Calculated properties

At the r2SCAN+U level, Mg2TaMoO6 in R3 shows an rms thermal displacement of O atoms parallel to c at 298 K of 0.076 Å and an rms vibrational amplitude of oxygen in a direction perpendicular to c at 298 K of 0.071 Å.
At the r2SCAN+U and HSE06 level, o-thulium manganite shows a highest LO frequency of the IR-active modes of 714 cm-1.
According to r²SCAN, Sr2PtRuO6 in C2/m has a r.m.s. amplitude of vibration of ruthenium parallel to the a axis at 298 K of 0.068 Å, an rms displacement of Ru along the b axis at 298 K of 0.057 Å, an rms thermal displacement of Ru atoms parallel to c at 298 K of 0.063 Å, a r.m.s. amplitude of vibration of oxygen parallel to the a axis at 298 K of 0.092 Å, an rms displacement of O along the b axis at 298 K of 0.088 Å and an rms thermal displacement of O atoms parallel to c at 298 K of 0.089 Å.
At the r2SCAN+U level, βI-lithium cobalt silicate (at 300 K) shows an intragrain lattice thermal conductivity along a for a grain size of 100 nm of 5.3 W/mK, a κ_L ∥ b (within one 100 nm grain) of 5.8 W/mK and a lattice thermal conductivity κ_L of an individual 100 nm crystallite along the c axis of 7.0 W/mK.
At the r2SCAN + SOC level, electrons in Zn2PdO4 in Imma (remark: The undoped crystal's own electrons and holes change the coefficient by 10 μV/K or more up to 10¹⁸ per cm³ at 300 K, up to 10¹⁹ at 600 K and up to 10²⁰ at 900 K, and the second set's often at heavier doping and lower temperature too. Those values hang on the gap, and on giving electrons and holes the same relaxation time. r2SCAN usually makes a gap too narrow. HSE06 gives these bands a gap of 1.53 eV) shows a largest ratio of power factor to scattering time at room temperature of 15 ×10¹⁰ W/(m K² s), a largest ratio of power factor to scattering time at 600 K of 44 ×10¹⁰ W/(m K² s) and a largest ratio of power factor to scattering time at 900 K of 67 ×10¹⁰ W/(m K² s).
At the r²SCAN level, hexagonal potassium octafluorotantalate (K3TaF8) in P6_3mc shows a frequency of the strongest IR mode of 542 cm-1, a highest infrared intensity among the vibrational modes of 650 km/mol, a total infrared intensity of 2479 km/mol and a highest LO frequency of the IR-active modes of 634 cm-1.
At the r²SCAN level, rhombohedral La3BiSn4O14 in R-3m shows a calculated bandgap of 3.80 eV.
According to r2SCAN+rVV10, rhombohedral CaBi2Se4 in R-3m (at 300 K) has an intragrain lattice thermal conductivity along a for a grain size of 100 nm of 2.3 W/mK, a κ_L ∥ b (within one 100 nm grain) of 2.3 W/mK and a lattice thermal conductivity κ_L of an individual 100 nm crystallite along the c axis of 0.47 W/mK.
At the r2SCAN+U level, MgFeCr4O8 in Cm shows a calculated bandgap of 2.07 eV.
According to r2SCAN + SOC, positive charge carriers (holes) in trigonal BaAg2S2 in P-3m1 has a peak τ-scaled power factor σS²/τ at room temperature under the constraint abs(S) ≥ 100 μV K⁻¹ of 18 ×10¹⁰ W/(m K² s).
At the r²SCAN level, rhombohedral Sr3DyRhO6 in R-3c shows a formation energy per atom of -2.83 eV/atom.
According to r2SCAN+rVV10 and HSE06, triclinic AuSb2F12 in P-1 has a highest LO frequency of the IR-active modes of 720 cm-1.
According to r2SCAN + SOC, electrons in Mg3HgSe4 in P-43m has a S (300 K, doping 1e+18 cm⁻³) of -272 uV/K, a S (300 K, doping 1e+19 cm⁻³) of -106 uV/K and a S (300 K, doping 1e+20 cm⁻³) of -31 uV/K.
At the r2SCAN+U level, monoclinic Sn2VF6 in C2/c (remark: has imaginary modes) shows a frequency of the most unstable phonon mode of -14 cm-1, a phonon cutoff frequency of 489 cm-1 and a highest long-wavelength LO phonon frequency ω_LO of 489 cm-1.
At the r²SCAN level, orthorhombic tantalum monoboride (TaB) in Cmcm shows a plasma frequency of 5.1 eV, a r.m.s. band velocity at the Fermi level of 0.75 ×10⁶ m/s, a total density of states at E_F (spin up + spin down) of 0.20 per eV per atom, an electron-phonon coupling parameter λ_ep of 0.25, an electron-phonon coupling parameter for transport of 0.25 and an energy below which phonons contribute 50% of the transport coupling constant λ_tr of 23 meV.
According to r²SCAN, monoclinic BaMoO3(SeO3) in P2_1/c has a vibrational free energy F_vib at T = 50 K of 66 meV per atom, a vibrational free energy F_vib at T = 100 K of 63 meV per atom, a vibrational free energy F_vib at T = 200 K of 50 meV per atom, a vibrational free energy F_vib at T = 298 K of 30 meV per atom, a vibrational free energy F_vib at T = 600 K of -68 meV per atom and a vibrational free energy F_vib at T = 1000 K of -254 meV per atom.
According to HSE06 + SOC, electrons in the conduction band of orthorhombic SrAg2GeS4 in I222 has a largest ratio of power factor to scattering time at room temperature of 2.8 ×10¹⁰ W/(m K² s), a largest ratio of power factor to scattering time at 600 K of 13 ×10¹⁰ W/(m K² s) and a largest ratio of power factor to scattering time at 900 K of 29 ×10¹⁰ W/(m K² s).
According to r2SCAN+U, monoclinic BaMn(PO4)2 in C2/m (remark: without LO-TO splitting) has a top zone-centre optical mode of 1169 cm-1.
According to HSE06 + SOC, positive charge carriers (holes) in tetragonal Ba2WS5 in I4mm has a S (300 K, doping 1e+18 cm⁻³) of 483 uV/K, a S (300 K, doping 1e+19 cm⁻³) of 289 uV/K, a S (300 K, doping 1e+20 cm⁻³) of 122 uV/K and a S (300 K, doping 1e+21 cm⁻³) of 46 uV/K.
According to r²SCAN, trigonal Ba3Zr2TiO9 in P-3m1 (at 300 K) has an intragrain lattice thermal conductivity along a for a grain size of 100 nm of 4.4 W/mK, a κ_L ∥ b (within one 100 nm grain) of 4.4 W/mK and a lattice thermal conductivity κ_L of an individual 100 nm crystallite along the c axis of 4.3 W/mK.
At the r²SCAN level, hexagonal potassium calcium carbonate fluoride (KCa(CO3)F) in P-6m2 (remark: signs depend on the cell's orientation) shows a second-harmonic generation coefficient d22 of 2.33 pm/V.
According to r²SCAN, tetragonal ThAu2Al2 in P4/nmm has an Au–Al nearest-neighbor distance of 2.50 Å and a Th–Al nearest-neighbor distance of 3.34 Å.
According to r²SCAN, InAsO4·H2O in P-1 has a 1D u_rms(In) at 0 K of 0.035 Å, a 1D u_rms(H) at 0 K of 0.141 Å, a 1D u_rms(As) at 0 K of 0.035 Å and a 1D u_rms(O) at 0 K of 0.062 Å.
At the r2SCAN + SOC level, holes in BaMgGe in P4/nmm (remark: The undoped crystal's own electrons and holes change the coefficient by 10 μV/K or more up to 10²⁰ per cm³ at 300 K, up to 10²⁰ at 600 K and up to 10²¹ at 900 K, and the second set's often at heavier doping and lower temperature too. Those values hang on the overlap, and on giving electrons and holes the same relaxation time. r2SCAN can close a real gap. HSE06 gives these bands no gap) shows a S (300 K, doping 1e+18 cm⁻³) of 14 uV/K, a S (300 K, doping 1e+19 cm⁻³) of 14 uV/K, a S (300 K, doping 1e+20 cm⁻³) of 16 uV/K and a S (300 K, doping 1e+21 cm⁻³) of 21 uV/K.
At the r²SCAN level, hexagonal Ca3Ir(CN)3 in P6_3/m shows an effective longitudinal optical phonon frequency of 45 meV.
At the HSE06 + SOC level, electrons in the conduction band of monoclinic NaSr2IO6 in P2_1/c shows a S (300 K, doping 1e+18 cm⁻³) of -422 uV/K, a S (300 K, doping 1e+19 cm⁻³) of -231 uV/K and a S (300 K, doping 1e+20 cm⁻³) of -79 uV/K.
At the r²SCAN level, B2 YIr shows a vibrational free energy F_vib at T = 50 K of 23 meV per atom, a vibrational free energy F_vib at T = 100 K of 18 meV per atom, a vibrational free energy F_vib at T = 200 K of -5 meV per atom, a vibrational free energy F_vib at T = 298 K of -40 meV per atom, a vibrational free energy F_vib at T = 600 K of -192 meV per atom and a vibrational free energy F_vib at T = 1000 K of -452 meV per atom.
At the r²SCAN level, rhombohedral rhodium trifluoride (RhF3) in R-3c shows a phonon cutoff frequency of 610 cm-1, a highest long-wavelength LO phonon frequency ω_LO of 610 cm-1, a centroid of the phonon DOS of 336 cm-1, a Θ_D from the first moment of the phonon DOS of 644 K, a largest phonon band gap of 43 cm-1 and an E_ZPE of 62.4 meV per atom.
According to r2SCAN+rVV10, cubic AgBi5Te8 in F-43m has a 1D u_rms(Ag) at 298 K of 0.182 Å, a 1D u_rms(Bi) at 298 K of 0.174 Å and a 1D u_rms(Te) at 298 K of 0.167 Å.
According to r2SCAN+rVV10, SrAl2Se4 in Cccm (at 300 K) has a median phonon MFP for thermal transport of 20 nm, a median velocity of the phonons responsible for heat conduction of 2.0 km/s and a median lifetime of the phonons responsible for heat conduction of 9.9 ps.
According to r²SCAN, hexagonal BABF (BaAl(BO3)F2) in P-62c (at 300 K) has a phononic part of the thermal conductivity of 3.1 W/mK, a κ_lat without phonon-isotope scattering of 3.1 W/mK, a polycrystalline lattice thermal conductivity (100 nm grain size) of 2.5 W/mK, a lattice heat diffusivity of 1.3 mm²/s, a volumetric heat capacity at constant volume of 2.37 MJ/(m³ K) and a heat-capacity-weighted anharmonic linewidth-to-frequency ratio in percent of 2.1.
According to r2SCAN+U, monoclinic InVF4 in C2/c has a calculated bandgap of 1.06 eV.